Simulation summary

RbHfAsS in P21/m, elements: As and S by r2SCAN → energy of the cheapest swap of As and S 0.09 eV